r2SCAN+rVV10 predicts that Cu3SF (P-1) has a D$_{calc}$ of 5.99 g/cc, an E$_{hull}$ (compound itself excluded from the hull) of 67 meV atom⁻¹, a cohesive energy of the solid of 3.89 eV per atom and a density of states at the Fermi level of 0.23 per eV per atom.
r²SCAN gives the (1 1 2) surface plane of CuAlTe$_2$ (copper aluminum ditelluride) (I$\bar{4}$2d) (remark: may be polar) a surface energy γ of 0.52 J/m2.
r²SCAN gives the (1 0 1) surface plane of WSi$_2$ (tungsten disilicide) (Pnma) a work function Φ of 4.50 eV. In experiments on WSi2 (I4/mmm), the work function is 4.7 eV (300 K).
r2SCAN+rVV10 gives Br5 Ga3 (Pmmn) a V/N of 30.9 Å3/atom.
linear response in r2SCAN gives CaPd4Si2 (P42/mnm) a λ$_{ep}$ (r2SCAN) of 0.39.
r²SCAN predicts that In$_2$O (indium suboxide) (P2$_1$/m) has a V/N of 20.5 Å3/atom.
r²SCAN gives the Fe1 Pd14 Th5 (0 0 1) surface (C2/m) a surface energy γ of 1.25 J/m2.
r²SCAN predicts that As1 Ca4 S4 Sc1 (I4/mmm) has a bulk modulus B$_0$ of 67 GPa.